Simulation summary

At the r²SCAN+rVV10 level, the reaction Al-O + HF → Al-F + H-O of one molecule with one Al-O bond in MgAl₂O₄ glass (at one 1.84 Å bond picked for a low transition state, with the attacked Al bonded to 5 O, and the leaving O to 2 Al and 1 Mg at angles of 94° and 141° to the bond, with the molecule beside it, before it reacts) (remark: a learned potential made the glass) shows a partial charge of the attacked aluminum from Bader analysis of 2.49 e, a net atomic charge of the leaving O from Bader analysis of -1.64 e, a partial charge (Bader) on the molecule's F of -0.82 e and a Bader charge on the transferred H atom of 0.74 e.
According to r²SCAN+rVV10, the reaction Al-O + H2 → Al-H + H-O of one molecule with one Al-O bond in Zr₂Al₂O₇ glass (at one 1.86 Å bond picked for a low transition state, with the attacked Al bonded to 5 O, and the leaving O to 2 Al and 2 Zr at angles of 90°, 132° and 140° to the bond, at the transition state) (remark: a learned potential made the glass) has a partial charge of the attacked aluminum from Bader analysis of 2.50 e, a net atomic charge of the leaving O from Bader analysis of -1.39 e, a net atomic charge of the molecule's attacking H from Bader analysis of -0.32 e and a Bader charge on the transferred H atom of 0.22 e.
According to r²SCAN+rVV10, the reaction Al-O + H2 → Al-H + H-O of one molecule with one Al-O bond in amorphous HfAl2O5 (at one 1.73 Å bond picked for a low product, with the attacked Al bonded to 4 O, and the leaving O to 3 Al at angles of 116° and 125° to the bond, in the product) (remark: a learned potential made the glass; other bonds change too; the attacked bond doesn't fully break) has a partial charge of the attacked aluminum from Bader analysis of 2.48 e, a net atomic charge of the leaving O from Bader analysis of -1.51 e, a net atomic charge of the molecule's attacking H from Bader analysis of -0.68 e and a Bader charge on the transferred H atom of 0.64 e.
According to r²SCAN+rVV10, the reaction Al-O + HCl → Al-Cl + H-O of one molecule with one Al-O bond in LaAlO₃ glass (product end of the path, representative 1.76 Å Al–O bond, Al with 4 O, departing O with 2 Al and 1 La at 120° and 134° to the bond) (remark: a learned potential made the glass; other bonds change too; the molecule falls apart with no barrier; the attacked bond doesn't fully break) has a partial charge of the attacked aluminum from Bader analysis of 2.47 e, a net atomic charge of the leaving O from Bader analysis of -1.51 e, a partial charge (Bader) on the molecule's Cl of -0.82 e and a Bader charge on the transferred H atom of 0.64 e.